Formula  Space group  System  Functional  Remark  Result
amorphous InGaZnO4 of low density (4.75 g/cm³)  -  Zn atom (neighbours O at 1.86, 1.95, 1.99 and 2.15 Å; nearest metal In at 2.77 Å; 4.16 Å from the defect) at an O vacancy holding one H (charge 0; as H on metal; the missing O was bonded to 2 In and 1 Ga; nearest metals Ga at 1.7 Å, In at 1.9 Å, Ga at 3.3 Å, In at 3.4 Å and Zn at 3.7 Å)  LAK on r2SCAN geometries  a learned potential made the glass; this form is never the stable one in HSE06  spin-up minus spin-down s-electron count in the atomic PAW sphere 0.001 electrons; p-projected spin density integrated over the atomic PAW sphere -0.001 electrons; spin-up minus spin-down d occupation in the atom's PAW sphere 0.001 electrons
α-quartz silica  -  F at an interstitial site (F(i)), charge 0, spin 1/2, about C1 symmetry, nucleus: Si with 4 O at 1.61 to 1.62 Å, 6.52 Å from the atom with the most spin  PBEsol on HSE06 geometries  the isotropic part lacks core polarization  isotropic hyperfine constant a(²⁹Si) -2.36 MHz; axial spin-dipolar term b of the ²⁹Si A-tensor (A∥ = a_iso + 2b) -0.31 MHz
H-terminated Si0.5Ge0.5(100)-(2×1) (one H per dimer atom)  -  reaction Ru(tmm)(CO)3 → Ru(tmm)(CO)2* + CO (Ru(tmm)(CO)3 = tricarbonyl(trimethylenemethane)ruthenium), 1.22 nm² cell, gas at 10 Pa  transition-state theory on r2SCAN+rVV10  this method missed its lab check on sticking probabilities; one random arrangement of the alloy; with estimated vibrations  log10 of the net rate per site in s⁻¹ at 150 °C, for this reaction in the absence of competing ones -18.9; log10 of the net rate per site in s⁻¹ at 250 °C, for this reaction in the absence of competing ones -15.4; log10 of the net rate per site in s⁻¹ at 350 °C, for this reaction in the absence of competing ones -13.0; log10 of the net rate per site in s⁻¹ at 450 °C, for this reaction in the absence of competing ones -11.3
4H-silicon carbide  P63mc  Ca atom occupying a Si lattice site (Ca(Si)), on the quasi-cubic site of Si, net spin 2 μB at charge 0 and 1 μB at charge -1  r2SCAN  the spin is unsure; such energies were too low in their lab check  vertical emission energy for radiative electron capture at charge state 0 1.55 eV; vertical optical ionization energy, electron to the conduction band, initial charge state -1 2.10 eV; classical (Franck-Condon) emission energy for radiative hole capture at charge -1 0.51 eV; vertical photoionisation energy for hole release from charge state 0 1.06 eV
dissociation of adsorbed SiO into adsorbed O and Si on Rh(211)  -  -  harmonic transition-state theory on RPBE//rev-vdW-DF2  -  decadic logarithm of the forward rate coefficient in s⁻¹ at 200 °C -1.7; decadic logarithm of the forward rate coefficient in s⁻¹ at 300 °C 0.9; decadic logarithm of the forward rate coefficient in s⁻¹ at 400 °C 2.7; log10 of the site-normalized backward rate constant in s⁻¹ at unit coverages, 300 °C 2.9; common logarithm of the reaction probability per molecule striking the surface from the gas at 300 °C 0.0
the reaction IrCl2* + H* → IrCl* + HCl* on Si-terminated IrSi(011) (axes b < a < c)  -  -  r2SCAN+rVV10//rev-vdW-DF2  this method puts whole depositions too far uphill  energy of reaction with all species adsorbed separately 1.08 eV
gas-phase reaction Ta(NtBu)(NMe2)3 + SiH4 → Ta(NtBu)H(NMe2)2 + SiH3(NMe2)  -  -  CCSD(T)//PBE0-D3(BJ)  not checked against measurements  ΔH_298K for the reaction 52.2 kJ mol⁻¹
gas-phase dissociative ionization e⁻ + SiCl2(py) → SiCl2⁺ + pyridine + 2 e⁻  -  py: pyridine  PBE0-D3(BJ)//ωB97X-D3(BJ)  not checked against measurements  reaction threshold energy from thermochemistry at 0 K 10.56 eV
BN  F-43m  vacancy of N next to interstitial H, in its lowest form at each charge  DD-r2SCAN  not checked against measurements  donor level (1+/0) above E_v 3.92 eV; pressure dependence of the (+1/0) level above E_V, d(E_T − E_V)/dP -4 meV/GPa; ∂(E_CBM − ε(+1/0))/∂P 8 meV/GPa
zinc blende GaN with Ca on 4.17% of the cation sites and Zr on 4.17% of the cation sites  -  stress-free, one quasi-random Ga44Ca2Zr2N48 cell  HSE06 on r2SCAN+rVV10 geometries  not checked against measurements  highest occupied level relative to that of the wurtzite phase, aligned at the anions 0.44 eV; conduction band minimum relative to that of the wurtzite phase, anion-aligned -0.18 eV
reaction Mo((CH3)3CN)2(N(CH3)2)(NH)* → Mo((CH3)3CN)2(N(CH3)2)N* + H* on Mo/N-terminated β-Mo2N(001)  -  -  RPBE//rev-vdW-DF2  this method puts whole depositions too far uphill; the program warned about an electronic state  energy of reaction with all species adsorbed separately 0.13 eV
a 5-layer stack of WS2 in AbA BaB AcA CaC AcA stacking  -  sites lettered from the bottom, anions in capitals  optB86b-vdW  not checked against measurements  average electrostatic potential at the atoms of layer 2 relative to those of layer 1 (layers numbered from the bottom) 7.3 mV; average electrostatic potential at the atoms of layer 3 relative to those of layer 2 (layers numbered from the bottom) -56.8 mV; average electrostatic potential at the atoms of layer 4 relative to those of layer 3 (layers numbered from the bottom) -0.8 mV; average electrostatic potential at the atoms of layer 5 relative to those of layer 4 (layers numbered from the bottom) -7.1 mV
the reaction CH2CCH2* → CH2CCH* + H* on Cu(111)  -  -  RPBE//rev-vdW-DF2  the reactant is unbound in this method, so this means little  transition-state energy relative to the adsorbed reactant 1.17 eV
dissociative electron attachment to gas-phase AlH2(SiH3) producing AlH2⁻ and SiH3  -  -  ωB97M-V//ωB97X-D3(BJ)  not checked against measurements  reaction threshold energy from thermochemistry at 0 K 1.91 eV
alpha-arsenic telluride  -  H atom occupying a Te lattice site (H(Te)), on the 4i site with 3 As neighbours at a mean 2.80 Å  r2SCAN+rVV10  -  shortest H–As bond length, q = +1 1.55 Å; off-center displacement of H (charge state +1) 1.24 Å; shortest H–As bond length, q = -1 1.54 Å; off-center displacement of H (charge state -1) 1.26 Å
unmodified Cu2O (111) surface  -  ordered monolayer of the thiol C11H24S (R-SH → RS* + H*, R = undecyl, H* on a surface anion), 4.84 molecules per nm², 3 per cell  r2SCAN+rVV10 on rev-vdW-DF2 geometries  not checked against measurements; a non-stoichiometric surface may be more stable; the molecules pull a cation off the surface, and may etch it  reaction energy per molecule relative to the uncoated surface and gas-phase molecules (negative = favorable) -2.66 eV
amorphous oxide with a metal composition of In:Ga:Zn = 3:1:2  -  Zn atom (bonded to 4 O; 2.43 Å from the defect) at an O vacancy (charge 0; the missing O was bonded to 1 In, 1 Ga and 2 Zn; nearest metals Ga at 1.7 Å, In at 1.9 Å, Zn at 2.4 Å, Zn at 2.9 Å and Zn at 2.9 Å)  LAK on r2SCAN geometries  such values missed their lab check; a learned potential made the glass; includes a lasting rearrangement of the glass  ⁶⁷Zn quadrupolar coupling constant C_Q 38.7 MHz
free-standing porous graphene (one hexagon of six atoms removed, all 6 edge atoms singly H-terminated) with one HF molecule on it  -  -  transition-state theory on RPBE-D3(0) on r2SCAN+rVV10 geometries  not checked against measurements; rough, by a factor of ten or more; no tunnelling  base-10 logarithm of the membrane-crossing rate per opening in s⁻¹ from the gas phase at 1 bar and 25 °C -7.5; base-10 logarithm of the membrane-crossing rate per opening in s⁻¹ from the gas phase at 1 bar and 400 °C -0.3
the second intermediate in the aqueous cleavage of the Si-N bond of Si(NHSiH3)F2-NHSiH3 (a cluster model of silicon nitride) by OH⁻  -  3 further explicit waters, etchant at 1 mol/L, associative path; at this point: adduct  B3LYP-D4/C-PCM  -  distance between the central Si and the leaving N 2.020 Å; length of the new Si-O bond 1.637 Å; angle subtended at the central atom by the added group and the leaving group 92 deg
a-SiN:H with 20 at.% H (Si44N62H26 model)  -  one Ar atom, at one cell's lowest site, centred 3.26 Å from the nearest atom of the undisturbed glass, closest contact Ar to H 3.26 Å  rev-vdW-DF2 on r2SCAN+rVV10 geometries  not checked against measurements; the glass is a bond-switching model  binding energy of the dissolved species in the host (free gas as zero, negative if bound) -0.30 eV
rutile TiO2 with 2 Ti replaced by Y and 1 oxygen vacancy in a supercell of 8 formula units  -  lowest arrangement found, (101) film clamped to the lattice of RuO2, space group P1, the ideal rutile cell's axes, single domain at 0 K and fixed strain  r2SCAN+rVV10 with PBEsol's Born charges and ε∞  this method missed its lab check; the rutile cell is partly reconstructed; the cell is polar, so this may be a frozen ferroelectric's response; undoped rutile TiO2 comes out much too soft  through-thickness large-signal dielectric constant κ for a ±1 MV/cm field swing 45.1; field-induced polarization perpendicular to the film at 1 MV/cm, for the stiffer field polarity 3.85 μC/cm2; energy stored per unit volume at a through-thickness field of 1 MV/cm of the stiffer polarity 1.92 J/cm³
thermal ALD of Mo on Mo(110) using Mo(C6H6)(CO)3 and HCHO  -  doses: 10 Pa for 2 s then 100 Pa for 10 s, with 5 s purges  a mean-field microkinetic model on optB88-vdW//rev-vdW-DF2 (worse than guessing on published processes)  this model missed its lab check; the model has no sink for the precursor's carbon, so any that stays limits growth; saturation is unsure, as dense layers rebuild the surface; no growth of Mo, with solid C favoured; that may be false, as this functional puts deposition too far uphill; the precursor alone deposits more if its residues can form a compound  net Mo growth per cycle at 300 °C 0.00 atoms/nm²; net Mo growth per cycle at 400 °C 0.00 atoms/nm²
tetragonal dizirconium silicide  I4/mcm  averaged over orientations, single crystal with fully diffuse surfaces  RPBE + a Boltzmann size-effect model  not checked against measurements; its bulk resistivity comes from a calculation that missed its lab check  line resistivity at 295 K (5 nm CD, aspect ratio 1) 72.4 micro-ohm cm; line resistivity at 295 K (10 nm CD, aspect ratio 1) 49.2 micro-ohm cm; line resistivity at 295 K (20 nm CD, aspect ratio 1) 37.5 micro-ohm cm; line resistivity at 295 K (50 nm CD, aspect ratio 1) 30.8 micro-ohm cm
hydrogen interstitial near the heterointerface of an amorphous HfO2 film on amorphous Al2O3  -  2.3 Å into the amorphous HfO2 from interface 2, bonded to 1 O at charge +1, bonded to 2 Hf at charge -1  HSE06  one site in one model; its depth differs with its charge; this method missed its lab check; includes rebonding  total mass-weighted displacement, +1/-1 18.4 amu^½ Å
bare anatase TiO2(101)  -  recoil ejection of O from the surface, kick along the outward normal to the O atom, which has 3 O-Ti bonds to the surface and lies 0.64 Å below the highest atom, 1.16 nm² cell at 0 K, one trajectory after a recoil of 10.32 eV  r2SCAN molecular dynamics  -  increase in potential energy at t = 4.89 fs 0.93 eV; increase in potential energy at t = 10.25 fs 3.38 eV; increase in potential energy at t = 15.62 fs 5.68 eV; increase in potential energy at t = 23.82 fs 7.14 eV; increase in potential energy at t = 33.96 fs 8.08 eV; increase in potential energy at t = 44.33 fs 8.65 eV
tetragonal (P42/nmc) ZrO2 with Ga on 12.5% of the cation sites and Nb on 12.5% of the cation sites  -  stress-free, one quasi-random Zr24Ga4Nb4O64 cell  HSE06 on r2SCAN+rVV10 geometries  the same calculation in r2SCAN+rVV10 missed its lab check; the tetragonal cell is distorted, and is tetragonal only on average  energy difference from the monoclinic phase, E − E_monoclinic 37.0 meV per formula unit
I/MoSi2(112) (adatom, Si-terminated tetragonal substrate, preadsorbed Si at 16.9 nm⁻²)  -  1.24 nm² cell  r2SCAN+rVV10//rev-vdW-DF2  the same calculation in rev-vdW-DF2 missed its lab check on clean surfaces; the surface itself rearranges; the layer rearranges into a lower form than its reference; the layer has a lower arrangement that the search missed  E_ads (negative if bound) -2.90 eV; ΔE_ads relative to the clean surface (positive = weaker adsorption) -0.10 eV
gaseous As(O)H2⁺  -  singlet, cation of: dihydridooxoarsenic  ωB97X-D3(BJ)  -  E_ZPE 0.493 eV
Ir(111) slab with a p(2×2) array of O adatoms in threefold fcc positions (¼ monolayer)  -  C atom (bonded to 2 O and C) of intact adsorbed acetic acid, coverage 0.98 per nm²  PBEsol ΔSCF on r2SCAN+rVV10 geometries  not checked against measurements; at best metastable, as a reacted form is lower  work-function-corrected C 1s BE shift (adsorbate-free surface Φ added) relative to C bonded to 2 O and C in gas-phase AcOH -1.80 eV
ZrO2 with the monoclinic P21/c structure, Mg acceptors on 3.12% of the cation sublattice, O-site vacancies (1.56%) providing charge compensation  -  clamped to the polar phase's (001) plane at -2% biaxial strain, in its own lowest orientation, one quasi-random Zr31MgO63 cell  r2SCAN  not checked against measurements  mean static k value at fixed strain 18.7; out-of-plane static permittivity at fixed strain, long axis along the film normal and twofold axis in plane 16.1; mean optical dielectric constant 4.80; lowest principal clamped static permittivity ε^S 15.9; intermediate principal value of the clamped static dielectric tensor 19.8; largest eigenvalue of the static dielectric tensor at fixed strain 20.3
m-zirconia  -  Pd atom occupying a Zr lattice site (Pd(Zr)), in its lowest form at each charge  r2SCAN  not checked against measurements  trace of the relaxation volume tensor for q = -1, E_F at the VBM 4.0 Å³; relaxation volume ΔV_rel of the -1 charge state, Fermi energy at the conduction band edge 3.8 Å³
amorphous indium-gallium oxide (1:1 In:Ga)  -  O atom (bonded to 4 In; 2.85 Å from the defect) at an O vacancy (charge 0; the missing O was bonded to 1 In and 2 Ga; nearest metals Ga at 1.6 Å, In at 1.6 Å, Ga at 2.7 Å, Ga at 3.0 Å and In at 3.2 Å)  r2SCAN  such values missed their lab check; a learned potential made the glass  ¹⁷O C_Q 1.72 MHz; quadrupole asymmetry parameter η 0.79